Calculated properties

Calculations on a free-standing ZrO2 slab (parent phase: polar orthorhombic Pca21, orientation: (101), cation layers: 8) (polar along c, each face carrying 1 H2O per 37 Å² surface cell) with r2SCAN+rVV10 (remark: not checked against measurements; it may have no barrier to the lower form; only metastable) yield an effective CN in cation plane 7, counted from the surface toward which the polarization points of 6.3 and an effective CN in cation plane 8, counted from the surface toward which the polarization points of 5.3.
With r2SCAN+rVV10, we obtain for a free-standing Hf0.5Zr0.5O2 slab (parent phase: polar orthorhombic Pca21, orientation: (011), cation layers: 8) (polar axis c, Hf and Zr in alternate planes, at -1.5% biaxial strain, with 1 × (OH⁻ added on the positive face and H⁺ added on the negative face) per 36 Å² cell) (remark: not checked against measurements) an effective CN in cation plane 7, counted from the surface toward which the polarization points of 6.9 and an effective CN in cation plane 8, counted from the surface toward which the polarization points of 5.3.
Calculations on a free-standing (100) film of 16 cation layers cut from tetragonal (P42/nmc) HfO2 (indexed on a 3.6 × 3.6 × 5.2 Å cell, bare) with r2SCAN+rVV10 (remark: not checked against measurements) yield a mean effective coordination number CN_eff for cation plane 7 from the top surface and its counterpart from the bottom surface of 6.7 and a mean effective coordination number CN_eff for cation plane 8 from the top surface and its counterpart from the bottom surface of 6.75.